DFT results

formula & symmetry & case & functional & remark & result \\
\hline
CoNi$_2$Si$_6$ & Immm, No. 71 & - & MACE-MPA-0 (machine-learned potential) & - & volume 13.2 A^3/atom \\
Sc4AlN5 & I4/mmm & - & PBEsol & - & bulk elastic modulus 215 GPa \\
Ga$_6$SbBi$_5$ & Pmm2, No. 25 & neutral Ga vacancy (VGa) (site 2 of 4), 24-atom cell & LDA & - & near-Fermi-level density of states (DOS, window half-width ≈ 0.4 eV) 0.358 states/eV per atom \\
VW & Pm-3m, No. 221 & - & PBE & - & near-Fermi-level density of states (DOS, window half-width ≈ 0.4 eV) 0.816 states/eV per atom; alloy formation energy referenced to the Im-3m phases of vanadium and tungsten -64.65 meV/atom \\
Al$_3$PAsSb & P3m1, No. 156 & - & LDA & - & VRH shear modulus G 38.47 GPa; aggregate Young's modulus Y (VRH) 97.69 GPa; elastic stiffness coefficient c$_{11}$ 128.6 GPa; elastic stiffness coefficient c$_{12}$ 44.15 GPa \\
Si$_2$CGe & P3m1, No. 156 & B incorporated on the C sublattice (BC) (site 2 of 2), 12.5% B & PBE & doubtful & near-Fermi-level density of states (DOS, window half-width ≈ 0.4 eV) 0.107 states/eV per atom \\
PbCd$_4$S$_5$(010) surface & C2/m, No. 12 & 5.8 Å film & PBEsol & - & surface energy σ 0.78 J/m^2 \\
3C-metallic silver(110) surface & - & 8.6 Å film & PBE & - & density of states at the Fermi level 0.314 states/eV per atom \\